{"compound": "Sr3Ag2Ga7", "space_group": "R-3m, #166", "method": "DFT-r2SCAN", "plasma frequency [eV]": 5.15, "rms Fermi velocity [×10⁵ m/s]": 7.56, "resistivity times mean free path [×10⁻¹⁶ Ω m²]": 15.0, "lowest plasma frequency [eV]": 4.27, "highest plasma frequency [eV]": 5.54, "resistivity times mean free path along best axis [×10⁻¹⁶ Ω m²]": 13.4}
{"compound": "Sc4GaS2", "space_group": "Cmcm, #63", "method": "DFT-r2SCAN", "plasma frequency [eV]": 2.43, "rms Fermi velocity [×10⁵ m/s]": 2.63, "resistivity times mean free path [×10⁻¹⁶ Ω m²]": 23.0, "lowest plasma frequency [eV]": 1.71, "highest plasma frequency [eV]": 2.97, "resistivity times mean free path along best axis [×10⁻¹⁶ Ω m²]": 15.9}
{"compound": "TiPd4Pt", "space_group": "Cmmm, #65", "method": "DFT-r2SCAN", "plasma frequency [eV]": 4.24, "rms Fermi velocity [×10⁵ m/s]": 4.72, "resistivity times mean free path [×10⁻¹⁶ Ω m²]": 13.7, "lowest plasma frequency [eV]": 4.00, "highest plasma frequency [eV]": 4.48, "resistivity times mean free path along best axis [×10⁻¹⁶ Ω m²]": 12.2}
{"compound": "La2CoNi2", "space_group": "Immm, #71", "method": "DFT-r2SCAN", "plasma frequency [eV]": 2.60, "rms Fermi velocity [×10⁵ m/s]": 2.81, "resistivity times mean free path [×10⁻¹⁶ Ω m²]": 22.2, "lowest plasma frequency [eV]": 2.24, "highest plasma frequency [eV]": 2.95, "resistivity times mean free path along best axis [×10⁻¹⁶ Ω m²]": 16.6}
{"compound": "La5Pd2In19", "space_group": "P4/mmm", "method": "DFT-r2SCAN", "plasma frequency [eV]": 4.02, "rms Fermi velocity [×10⁵ m/s]": 6.07, "resistivity times mean free path [×10⁻¹⁶ Ω m²]": 20.2, "lowest plasma frequency [eV]": 2.57, "highest plasma frequency [eV]": 4.57, "resistivity times mean free path along best axis [×10⁻¹⁶ Ω m²]": 15.9}
{"compound": "Ta2FeCoRh2Zn2", "space_group": "P-4m2, #115", "method": "DFT-r2SCAN", "plasma frequency [eV]": 3.49, "rms Fermi velocity [×10⁵ m/s]": 4.03, "resistivity times mean free path [×10⁻¹⁶ Ω m²]": 17.2, "lowest plasma frequency [eV]": 3.48, "highest plasma frequency [eV]": 3.50, "resistivity times mean free path along best axis [×10⁻¹⁶ Ω m²]": 17.2}
{"compound": "Ag5In", "space_group": "Cmmm, #65", "method": "DFT-r2SCAN", "plasma frequency [eV]": 8.08, "rms Fermi velocity [×10⁵ m/s]": 12.8, "resistivity times mean free path [×10⁻¹⁶ Ω m²]": 9.99, "lowest plasma frequency [eV]": 7.88, "highest plasma frequency [eV]": 8.27, "resistivity times mean free path along best axis [×10⁻¹⁶ Ω m²]": 9.43}
{"compound": "RuRh2", "space_group": "I4/mmm, #139", "method": "DFT-r2SCAN", "plasma frequency [eV]": 8.47, "rms Fermi velocity [×10⁵ m/s]": 6.39, "resistivity times mean free path [×10⁻¹⁶ Ω m²]": 4.62, "lowest plasma frequency [eV]": 7.13, "highest plasma frequency [eV]": 9.06, "resistivity times mean free path along best axis [×10⁻¹⁶ Ω m²]": 3.97}
{"compound": "gallium bismuthide (GaBi)", "space_group": "Fmmm, #69", "method": "r²SCAN+rVV10", "plasma frequency [eV]": 8.63, "rms Fermi velocity [×10⁵ m/s]": 13.3, "resistivity times mean free path [×10⁻¹⁶ Ω m²]": 9.16, "lowest plasma frequency [eV]": 7.09, "highest plasma frequency [eV]": 9.33, "resistivity times mean free path along best axis [×10⁻¹⁶ Ω m²]": 7.85}
{"compound": "SrZrRh2", "space_group": "P4/mmm", "method": "DFT-r2SCAN", "plasma frequency [eV]": 4.10, "rms Fermi velocity [×10⁵ m/s]": 6.38, "resistivity times mean free path [×10⁻¹⁶ Ω m²]": 19.5, "lowest plasma frequency [eV]": 4.00, "highest plasma frequency [eV]": 4.29, "resistivity times mean free path along best axis [×10⁻¹⁶ Ω m²]": 17.5}
{"compound": "CaRh3Ge6", "space_group": "Cmcm, #63", "method": "DFT-r2SCAN", "plasma frequency [eV]": 3.22, "rms Fermi velocity [×10⁵ m/s]": 4.59, "resistivity times mean free path [×10⁻¹⁶ Ω m²]": 25.3, "lowest plasma frequency [eV]": 1.72, "highest plasma frequency [eV]": 4.51, "resistivity times mean free path along best axis [×10⁻¹⁶ Ω m²]": 13.7}
{"compound": "W3MnB3", "space_group": "Cmcm", "method": "DFT-r2SCAN", "plasma frequency [eV]": 3.72, "rms Fermi velocity [×10⁵ m/s]": 3.58, "resistivity times mean free path [×10⁻¹⁶ Ω m²]": 14.1, "lowest plasma frequency [eV]": 3.63, "highest plasma frequency [eV]": 3.84, "resistivity times mean free path along best axis [×10⁻¹⁶ Ω m²]": 12.9}
{"compound": "Ca8PdSn2", "space_group": "C2/m, #12", "method": "DFT-r2SCAN", "plasma frequency [eV]": 1.90, "rms Fermi velocity [×10⁵ m/s]": 3.57, "resistivity times mean free path [×10⁻¹⁶ Ω m²]": 51.8, "lowest plasma frequency [eV]": 1.41, "highest plasma frequency [eV]": 2.24, "resistivity times mean free path along best axis [×10⁻¹⁶ Ω m²]": 35.6}
{"compound": "Zr2Ta4Sn3C3", "space_group": "C2/c, #15", "method": "DFT-r2SCAN", "plasma frequency [eV]": 3.94, "rms Fermi velocity [×10⁵ m/s]": 4.33, "resistivity times mean free path [×10⁻¹⁶ Ω m²]": 15.6, "lowest plasma frequency [eV]": 2.01, "highest plasma frequency [eV]": 4.64, "resistivity times mean free path along best axis [×10⁻¹⁶ Ω m²]": 11.7}
{"compound": "Ba4IrAg2", "space_group": "C2/m, #12", "method": "DFT-r2SCAN", "plasma frequency [eV]": 2.31, "rms Fermi velocity [×10⁵ m/s]": 4.07, "resistivity times mean free path [×10⁻¹⁶ Ω m²]": 39.7, "lowest plasma frequency [eV]": 1.79, "highest plasma frequency [eV]": 2.65, "resistivity times mean free path along best axis [×10⁻¹⁶ Ω m²]": 33.2}
{"compound": "HfZr2InC", "space_group": "P4/mmm, #123", "method": "DFT-r2SCAN", "plasma frequency [eV]": 3.33, "rms Fermi velocity [×10⁵ m/s]": 4.15, "resistivity times mean free path [×10⁻¹⁶ Ω m²]": 18.6, "lowest plasma frequency [eV]": 3.20, "highest plasma frequency [eV]": 3.39, "resistivity times mean free path along best axis [×10⁻¹⁶ Ω m²]": 18.4}
{"compound": "Sr3SnBi4", "space_group": "Pmn21", "method": "r²SCAN+rVV10", "plasma frequency [eV]": 2.26, "rms Fermi velocity [×10⁵ m/s]": 3.54, "resistivity times mean free path [×10⁻¹⁶ Ω m²]": 36.8, "lowest plasma frequency [eV]": 1.77, "highest plasma frequency [eV]": 2.73, "resistivity times mean free path along best axis [×10⁻¹⁶ Ω m²]": 25.6}
{"compound": "ScNi4Al8", "space_group": "I4/mmm, #139", "method": "DFT-r2SCAN", "plasma frequency [eV]": 4.36, "rms Fermi velocity [×10⁵ m/s]": 5.40, "resistivity times mean free path [×10⁻¹⁶ Ω m²]": 15.4, "lowest plasma frequency [eV]": 4.06, "highest plasma frequency [eV]": 4.51, "resistivity times mean free path along best axis [×10⁻¹⁶ Ω m²]": 14.9}
{"compound": "Ta2NiSe5", "space_group": "Cmcm", "method": "r²SCAN+rVV10", "plasma frequency [eV]": 1.17, "rms Fermi velocity [×10⁵ m/s]": 2.50, "resistivity times mean free path [×10⁻¹⁶ Ω m²]": 102, "lowest plasma frequency [eV]": 0.33, "highest plasma frequency [eV]": 1.91, "resistivity times mean free path along best axis [×10⁻¹⁶ Ω m²]": 40.6}
{"compound": "ZrCuP", "space_group": "I4/mmm, #139", "method": "DFT-r2SCAN", "plasma frequency [eV]": 4.42, "rms Fermi velocity [×10⁵ m/s]": 5.56, "resistivity times mean free path [×10⁻¹⁶ Ω m²]": 14.5, "lowest plasma frequency [eV]": 3.43, "highest plasma frequency [eV]": 4.84, "resistivity times mean free path along best axis [×10⁻¹⁶ Ω m²]": 12.2}
{"compound": "Tb2MnGa6", "space_group": "Fm-3m, #225", "method": "DFT-r2SCAN", "plasma frequency [eV]": 4.41, "rms Fermi velocity [×10⁵ m/s]": 7.51, "resistivity times mean free path [×10⁻¹⁶ Ω m²]": 20.2, "spin polarisation of current [%]": -18}
{"compound": "Cr4Al13Ge4", "space_group": "F-43m, #216", "method": "DFT-r2SCAN", "plasma frequency [eV]": 1.59, "rms Fermi velocity [×10⁵ m/s]": 2.76, "resistivity times mean free path [×10⁻¹⁶ Ω m²]": 64.5, "spin polarisation of current [%]": 43}
{"compound": "CrFeB2", "space_group": "Pmc21, #26", "method": "DFT-r2SCAN", "plasma frequency [eV]": 2.94, "rms Fermi velocity [×10⁵ m/s]": 2.58, "resistivity times mean free path [×10⁻¹⁶ Ω m²]": 16.0, "lowest plasma frequency [eV]": 2.59, "highest plasma frequency [eV]": 3.11, "resistivity times mean free path along best axis [×10⁻¹⁶ Ω m²]": 13.9}
{"compound": "Zn6Ga5", "space_group": "C2/m, #12", "method": "DFT-r2SCAN", "plasma frequency [eV]": 7.18, "rms Fermi velocity [×10⁵ m/s]": 10.6, "resistivity times mean free path [×10⁻¹⁶ Ω m²]": 10.9, "lowest plasma frequency [eV]": 6.25, "highest plasma frequency [eV]": 8.36, "resistivity times mean free path along best axis [×10⁻¹⁶ Ω m²]": 8.61}